Compound & Space group & Theory & Result \\
\hline
LiFeF6 & P42nm & r2SCAN+U & calculated E_g^dir 2.53 eV \\
HgNiF2 & Fdd2, orthorhombic & DFT-HSE06 & calculated E_g^dir 1.62 eV; calculated energy gap including spin-orbit interaction 1.37 eV \\
BiFeO(AsO4) & P-1, triclinic & r2SCAN+U & calculated E_g^dir 2.29 eV; calculated energy gap including spin-orbit interaction 2.02 eV \\
CoC6N6H3 & P-31m, trigonal & DFT-HSE06 & calculated E_g^dir 6.74 eV; calculated energy gap including spin-orbit interaction 6.73 eV \\